Calculated properties

DFT-r2SCAN run on non-crystalline In–Ga–Zn oxide with [In]:[Ga]:[Zn] = 1:3:2, Zn atom (bonded to 3 O; 3.19 Å from the defect) at an O vacancy (charge 0; the missing O was bonded to 2 In, 1 Ga and 1 Zn; nearest metals In at 1.8 Å, Zn at 1.9 Å, In at 2.3 Å, Zn at 3.2 Å and Ga at 3.2 Å) (remark: such values missed their lab check; a learned potential made the glass; includes a lasting rearrangement of the glass; the sign means little, as η is near 1) finished: quadrupole coupling C_Q of ⁶⁷Zn = 48.0 MHz, field-gradient asymmetry η = 0.92
r2SCAN+rVV10 on r2SCAN geometries run on bare p(2×2) buckled-dimer (100) surface of germanium modified by adding 6.3 bromine atoms per square nanometer, recoil ejection of Br from the surface, bromine at the very top of the slab, attached through 1 Br–Ge bond, recoiling perpendicularly outward, 0 K, 1.28 nm² cell (remark: the same calculation in r2SCAN missed its lab check on differences between elements' cohesive energies) finished: frozen-atom removal energy (to take neutral Br far away with every atom frozen) = 3.29 eV
r2SCAN-D4//ωB97X-D3(BJ) run on gas-phase ligand-exchange reaction InF3 + SiCl4 → InClF2 + SiCl3F (remark: not checked against measurements) finished: reaction enthalpy at 298 K = -112.8 kJ/mol
r2SCAN+rVV10 run on clean α-quartz SiO2(0001), its surface capped by siloxane (Si-O-Si) bridges, band of the N-C stretch of CH3 bonded to N (mixed with the C-C stretch of CH3 bonded to C; N-C stretch of CH2 bonded to C and N; 5 modes per cell) at the reacting site after the step Hf(NEtMe)4 → Hf(NEtMe)3* + NEtMe*, 1.4 nm² surface cell (remark: the product may have lower forms) finished: mean length of the stretching bonds = 1.470 Å, Cartesian force constant between the bond's two atoms (along the bond) = 18.2 eV/Å², share of the named motion in the band = 35 %
ωB97X-D3(BJ) run on gaseous Al(CH3CH(CH3)O)I2 finished: dipole moment = 1.68 D
optB88-vdW on rev-vdW-DF2 geometries run on bare β-Ga2O3(010), ordered monolayer of the carboxylic acid C7H6O2 (R-COOH → RCOO* + H*, R = phenyl, H* on a surface anion), 2.91 molecules per nm², 2 per cell (remark: this kind of calculation missed its lab check; such changes were mostly too negative) finished: change in work function on coating (the step in the vacuum level, with no band bending) = -2.24 eV
r2SCAN with semicore states run on glassy In2O3, O atom (bonded to 3 In at 2.05 to 2.21 Å), pristine, quenched model 7 (remark: such values missed their lab check; a learned potential made the glass) finished: quadrupole coupling C_Q of ¹⁷O = -5.16 MHz
LAK on r2SCAN geometries run on CdTe (space group F-43m) doped with 4.5×10²⁰ cm⁻³ Cl occupying 3.12% of the Te sublattice, neutral dopant repeated periodically, cell clamped at the dopant-free r2SCAN+rVV10 lattice, SO coupling ignored (remark: the same calculation in HSE06 missed its lab check) finished: calculated change in the band gap (undoped host with as many electrons in jellium) = -0.004 eV
LDA on PBEsol geometries run on Ru (P63/mmc), randomly placed Ag atoms on Ru sites, 12.0 per 100 lattice sites finished: density of states at the Fermi level = 0.88 states/(eV atom)
rev-vdW-DF2 run on H2* → 2 H* on CO-precovered Mo(321) (9.0 CO/nm²), supercell area of 1.11 nm² (remark: the layer has a lower arrangement that the search missed; the search may have missed a lower arrangement of the layer) finished: H-H distance in the transition state (breaking bond) = 1.22 Å, magnitude of the transition state's imaginary frequency (rigid slab) = 815 cm-1, net Bader charge on the adsorbate in the transition state = -0.32 e, zero-point correction to the forward barrier = -0.10 eV
r2SCAN+rVV10 run on cobalt cluster (n = 2) on a bare IrO2(110) substrate, most stable cluster geometry obtained, surface reaction not included (remark: this method missed its lab check; the thin slab distorts; the reference is hcp Co, though this method puts fcc lower) finished: energy per atom relative to the bulk metal = 0.56 eV
DFT-PBEsol run on Cu segregated to the coincidence interface between Rh(111) and TiN(001), Γ = 1/1.00 atoms/nm², 16:11 interface supercell, twisted by 4.3°, TiN lattice strained 2.4% and -0.8% (remark: not checked against measurements; an idealized interface, with no sites tried inside the TiN) finished: segregation energy from a substitutional site in bulk Rh (negative if bound) (most stable site) = -0.26 eV
HSE06-D3(BJ)//r2SCAN+rVV10 run on β-phase ZrF4(100) with a single added ZrF4 unit, reaction Zr* + 4 F* + 3 NH3(g) → ZrF(NH2)3(g) + 3 HF(g) at the added Zr atom (originally bonded to 6 F), 1.54 nm² supercell (remark: r2SCAN+rVV10 missed its lab check on which materials etch) finished: overall reaction energy per atom removed = 5.27 eV
r2SCAN-D4//ωB97X-D3(BJ) run on the gas-phase dissociative electron attachment e⁻ + CoCp(CO)(thf) → Co(CO)(thf) + Cp⁻, thf: tetrahydrofuran (remark: not checked against measurements; a ground state's spin is unsure) finished: thermochemical threshold energy at 0 K = 1.20 eV
r2SCAN ΔSCF on HSE06 geometries run on HfO2/SiO2 on Si0.75Ge0.25(001) strained to Si, Si atom (bonded to 1 O at 1.62 Å, 1 F at 1.64 Å and 2 Si at 2.34 to 2.38 Å; bonded to the added F; 0.4 Å into the Si0.75Ge0.25 from the Si0.75Ge0.25/SiO2 interface at the channel's upper face) at an O vacancy with added 2 F (charge 0; 0.2 Å into the Si0.75Ge0.25 from the Si0.75Ge0.25/SiO2 interface at the channel's upper face) in a stack (remark: atoms' shifts narrowly missed their lab check; one small model of the interface; the alloy is an ordered stand-in; the frozen core made Si's shifts 12% too large in test molecules) finished: core-level Si 2p binding-energy shift (relative to the mean line inside the Si0.75Ge0.25 without the defect) = 2.27 eV
PBEsol on r2SCAN+rVV10 geometries run on short-circuited Pt(001)/BaTiO3(001)/Pt(001) capacitor with a tetragonal P4mm film, 17 cation planes, TiO2 termination, platinum (fcc) strained to fit the film, abrupt single-domain model, tin replacing every outermost cation at the top interface, polarization pointing to the top (remark: not checked against measurements; carriers spilled into the film in r2SCAN+rVV10, so barriers and fields reflect a pinned band edge, not the interface in the reference capacitor) finished: shift of the top interface's electron barrier from the stoichiometric interface's = 1.64 eV